Relaxed structures from a DFT study of O on S's site next to Se on S's site in MoS2 (P63/mmc); 2H polytype, at the measured lattice

They can include metastable forms, forms that only their symmetry keeps from distorting, and reference structures, such as a clean host or a free molecule. Many lattices were held, and may come from another functional. Learned potentials proposed many of the starting structures, and made any amorphous part.

A supercell with the defect (40 Mo, 1 O, 78 S and 1 Se atoms), relaxed in r2SCAN:
120
Lattice="12.676 0 0 1.5845 -2.7444 -12.324 1.5845 13.7222 0" pbc="T T T"
Se 3.232 -1.828 -10.944
S 9.447 -1.828 -10.784
S 12.661 -1.83 -10.805
S 4.789 0.873 -10.787
S 7.896 0.858 -10.783
S 11.082 0.909 -10.806
S 14.259 0.922 -10.81
S 6.34 3.643 -10.796
S 9.499 3.646 -10.804
S 3.177 3.651 -10.804
S 12.672 3.662 -10.807
S 4.762 6.408 -10.798
S 7.923 6.404 -10.801
S 11.081 6.414 -10.802
S 14.26 6.405 -10.8
S 3.173 9.144 -10.796
S 6.378 9.181 -10.784
S 9.475 9.197 -10.784
S 12.661 9.156 -10.795
O 6.35 -1.831 -10.289
Mo 1.576 -0.903 -9.259
Mo 3.175 1.816 -9.252
Mo 12.671 1.831 -9.254
Mo 11.084 4.574 -9.253
Mo 14.261 4.57 -9.252
Mo 7.862 -0.954 -9.195
Mo 4.836 -0.944 -9.207
Mo 11.076 -0.914 -9.248
Mo 6.341 1.816 -9.231
Mo 9.5 1.813 -9.248
Mo 4.758 4.57 -9.247
Mo 7.922 4.568 -9.247
Mo 3.171 7.317 -9.245
Mo 6.35 7.324 -9.243
Mo 9.496 7.33 -9.247
Mo 12.67 7.321 -9.247
Mo 4.766 10.05 -9.241
Mo 7.924 10.135 -9.199
Mo 11.077 10.07 -9.232
Mo 14.258 10.065 -9.248
S 1.581 0.917 -7.7
S 4.748 0.9 -7.683
S 7.929 0.898 -7.678
S 11.091 0.914 -7.696
S 9.506 3.65 -7.697
S 3.17 3.65 -7.699
S 6.339 3.658 -7.687
S 12.672 3.661 -7.699
S 4.759 6.404 -7.693
S 7.925 6.399 -7.691
S 11.083 6.406 -7.697
S 14.258 6.4 -7.695
S 3.168 9.149 -7.69
S 6.355 9.149 -7.681
S 12.675 9.15 -7.689
S 9.489 9.151 -7.68
S 4.761 11.906 -7.719
S 11.083 11.904 -7.678
S 14.258 11.898 -7.699
S 7.924 11.891 -7.555
S 1.586 -0.916 -4.636
S 4.754 -0.917 -4.635
S 7.924 -0.914 -4.63
S 11.091 -0.915 -4.634
S 3.169 1.83 -4.639
S 6.341 1.83 -4.637
S 9.506 1.83 -4.634
S 12.676 1.829 -4.636
S 1.585 4.575 -4.638
S 4.755 4.575 -4.637
S 7.923 4.574 -4.634
S 11.091 4.575 -4.636
S 3.17 7.319 -4.636
S 6.339 7.319 -4.633
S 9.507 7.32 -4.633
S 12.676 7.319 -4.635
S 4.755 10.063 -4.635
S 7.923 10.061 -4.629
S 11.091 10.064 -4.632
S 14.261 10.063 -4.635
Mo 1.586 0.916 -3.082
Mo 4.755 0.915 -3.086
Mo 7.922 0.916 -3.078
Mo 11.091 0.915 -3.081
Mo 3.17 3.66 -3.084
Mo 6.338 3.658 -3.08
Mo 9.507 3.66 -3.08
Mo 12.677 3.661 -3.083
Mo 1.585 6.404 -3.082
Mo 4.754 6.404 -3.08
Mo 7.923 6.404 -3.078
Mo 11.092 6.404 -3.08
Mo 3.17 9.149 -3.08
Mo 6.338 9.148 -3.077
Mo 9.508 9.149 -3.076
Mo 12.677 9.149 -3.08
Mo 4.755 11.893 -3.08
Mo 7.922 11.894 -3.077
Mo 11.092 11.893 -3.077
Mo 14.261 11.893 -3.081
S 3.177 1.831 -1.532
S 6.334 1.828 -1.525
S 9.507 1.831 -1.525
S 12.675 1.832 -1.53
S 1.586 4.574 -1.528
S 4.753 4.573 -1.527
S 7.922 4.573 -1.525
S 11.093 4.575 -1.527
S 3.169 7.319 -1.526
S 6.337 7.318 -1.524
S 9.508 7.318 -1.523
S 12.677 7.319 -1.526
S 1.585 10.064 -1.526
S 4.753 10.064 -1.524
S 7.922 10.065 -1.522
S 11.093 10.063 -1.523
S 3.17 12.806 -1.529
S 6.338 12.814 -1.524
S 9.506 12.809 -1.522
S 12.677 12.809 -1.524
